CdHg5Te6 (C2) was studied in LDA, where its enthalpy of formation equals -0.15 eV per atom.

CoFe4Ni4Pt (#6) was studied in MACE-MPA-0 (machine-learned potential), where its enthalpy of formation equals -0.05 eV per atom.

CSiTa2 (#25) was studied in LDA (remark: doubtful: it includes the strain energy of another functional's geometry), where its enthalpy of formation equals -0.17 eV per atom.

CGe2Si2Zr (#156) was studied in PET-OMAD-S (machine-learned potential), where its enthalpy of formation equals 0.10 eV per atom.